First-principles data

Crystal, System, Functional, Remark, Result
amorphous Al2O3 with 7.2 OH per nm², "reaction benzaldehyde → benzaldehyde* (bound by its C and its O), 1.11 nm² cell", r2SCAN+rVV10, one patch of a glass that a learned potential made; the slab has a lower form, C–O separation at the saddle point for the bond that forms 1.67 Å; O–Al separation at the saddle point for the bond that forms 1.81 Å; TS imaginary frequency (lower bound) 112 cm^-1
non-crystalline HfO₂ with 6.7 surface OH groups per square nanometer, "reaction butanal → butanal* (bound by its C and its O), 1.19 nm² supercell", r2SCAN+rVV10, one patch of a glass that a learned potential made, C–O separation at the saddle point for the bond that forms 1.84 Å; O–Hf separation at the saddle point for the bond that forms 2.17 Å; TS imaginary frequency (lower bound) 189 cm^-1
"hydroxylated (101) surface of α-cristobalite SiO₂, 4.9 OH nm⁻², all single silanols", "reaction O-Hf(C5H5)(NMe2)2* + O3 → O-Hf(C5H5)(NMe2)(NMeCH2-OOOH)* (oxidant's insertion; following O-H* + HfCp(NMe2)3 → O-Hf(C5H5)(NMe2)2* + HNMe2; the grafted Hf is bonded to one O of the surface), 1.63 nm² surface cell", r2SCAN+rVV10, -, TS distance between the C and O atoms that become bonded 3.41 Å; TS distance between the H and O atoms that become bonded 1.39 Å; transition-state interatomic distance of the C–H bond broken in the reaction 1.22 Å; lower bound on ν_imag at the transition state 228 cm^-1